DFT results

Compound & Symmetry & Theory & Shear modulus G [GPa] & Young's modulus E [GPa] & Poisson's ratio ν & Mass density [g/cm3] & Bulk modulus under hydrostatic loading [GPa] & Universal anisotropy index A^U \\
\hline
Ir6MnW & P-6m2 & r2SCAN & 178 & 453 & 0.27 & 20.3 & 333 & 0.17 \\
CoPt6V & P4/mmm & r2SCAN & 108 & 284 & 0.31 & 18.2 & 252 & 0.32 \\
GeI2La2 & P-3m1 & r2SCAN+rVV10 & 13.2 & 33.5 & 0.27 & 5.33 & 22.8 & 1.2 \\
PdYZn & P-62m & r2SCAN & 25.5 & 70.2 & 0.38 & 7.40 & 95.8 & 0.20 \\
LaMgNO & Pca21 & r2SCAN & 41.4 & 109 & 0.32 & 5.10 & 94.3 & 0.83 \\
CuMg6Pt5 & P2/m & r2SCAN & 57.1 & 149 & 0.30 & 10.6 & 124 & 1.2 \\
PdPt12V3 & P4/mmm & r2SCAN & 100 & 265 & 0.32 & 18.2 & 250 & 0.26 \\
Mn4S8Sn & R-3m & r2SCAN & 28.9 & 70.3 & 0.22 & 3.69 & 38.6 & 0.58 \\
IrLa8S3Se4 & R-3m & r2SCAN+rVV10 & 36.9 & 95.2 & 0.29 & 6.57 & 75.3 & 0.70 \\
AsPdTi & P-62m & r2SCAN & 63.6 & 167 & 0.32 & 8.02 & 151 & 0.08 \\
Cu2C3S3 & P-1 & r2SCAN & 24.6 & 65.1 & 0.32 & 3.65 & 46.5 & 15 \\
B2LaRh2 & I4/mmm & r2SCAN & 78.9 & 198 & 0.25 & 7.93 & 125 & 1.0 \\
AgCuPd2 & R-3m & r2SCAN & 53.1 & 143 & 0.35 & 10.9 & 155 & 1.1 \\
Mg2Pd3Zr & P-3m1 & r2SCAN & 31.5 & 86.7 & 0.38 & 7.53 & 117 & 1.8 \\
Sm2Al3Ge4 & Cmce & r2SCAN & 44.0 & 112 & 0.27 & 6.29 & 79.9 & 0.42 \\
N4O8Zr7 & P-1 & r2SCAN & 90.6 & 234 & 0.29 & 5.84 & 183 & 0.48 \\